crystal, space group, system, method, average volume per atom [A^3/atom]
NiAg9Ta2, I4/mmm, I4/mmm order with 67% unlike pairs, MACE-MPA-0 (machine-learned potential), 18
KRb2As, P63/mmc, +1% biaxial strain in the (0001) plane, DFT-PBEsol, 40